First-principles data

(0001) face of alpha-quartz SiO2 bearing 9.7 geminal silanols per square nanometer, etch step (*O)SiCl3 + HCl(g) + H2O(g) → *OH + H2O(g) + SiCl4(g) (HCl breaking the last Si-O back bond, with H2O as the proton's relay; once the site has reacted with 1 HCl), cell area 1.44 nm² by r²SCAN+rVV10 (remark: not checked against measurements; a lower adsorbed state, with the proton already passed, may exist) → simultaneous adsorption energy of both reactant molecules (below zero when bound) -1.02 eV
Si(100) 2×1 with both atoms of every dimer bearing one H, etch step (*Si)Si(OH)3 + H2O(g) + NH3(g) → *SiH + NH3(g) + Si(OH)4(g) (H2O breaking the last Si-Si back bond, with NH3 as the proton's relay; once the site has reacted with 2 H2O), 1.18 nm² supercell by rev-vdW-DF2//r²SCAN+rVV10 (remark: not checked against measurements) → joint adsorption energy of both molecules prior to reaction, with negative values for bound states -0.99 eV, reaction energy from the separated reactants to the separated products -0.99 eV, reaction energy before product desorption, relative to the separated reactants -1.59 eV, ΔE_des for both gaseous products 0.60 eV